0.25 ML O(fcc)/Ir(111)-(2×2), surface Ir atom (bonded to H and 9 Ir; 1.2 Å below the adsorbate-free surface's top heavy atom; one of 2 alike) beside intact adsorbed SiMe2(NMe2)2, at a coverage of 0.98/nm² / PBEsol ΔSCF on r2SCAN+rVV10 geometries (remark: its lab check passed, but had no case like this) / iridium 4f7/2 electron binding energy below the Fermi level after calibration against a single experimental peak: 60.29 eV / Ir 4f7/2 CLS relative to the substrate component: -0.51 eV